Calculated properties

dissociation of adsorbed CHCH2OH into adsorbed CCH2OH and H on Ru(0001); harmonic transition-state theory on r2SCAN+rVV10//rev-vdW-DF2 (remark: the same calculation in rev-vdW-DF2 missed its lab check on barriers); log10(k_1/s⁻¹), forward step, T = 200 °C: 12.2; log10(k_1/s⁻¹), forward step, T = 300 °C: 12.5; log10(k_1/s⁻¹), forward step, T = 400 °C: 12.6; lg(k_rev/s⁻¹) at 300 °C, site-normalised, unit coverages: 6.9
the reaction CH3C(CH3)O* + O* → CH3C(CH2)O* + OH* on Mo(110); harmonic transition-state theory on rev-vdW-DF2 (remark: this method missed its lab check on barriers); common logarithm of the rate constant of the forward reaction in s⁻¹ per site, at 200 °C and unit coverages: 0.2; common logarithm of the rate constant of the forward reaction in s⁻¹ per site, at 300 °C and unit coverages: 2.4; common logarithm of the rate constant of the forward reaction in s⁻¹ per site, at 400 °C and unit coverages: 3.9; lg(k_rev/s⁻¹) at 300 °C, site-normalised, unit coverages: 6.4